Calculations on rhombohedral VRuTe$_{3}$ (R$\bar{3}$) with AM05 (remark: doubtful: it includes the strain energy of another functional's geometry) yield an E$_{mix}$ (ref. Ru$_{2}$Te$_{3}$ and V$_{2}$Te$_{3}$, both R$\bar{3}$) of -16.22 meV per atom.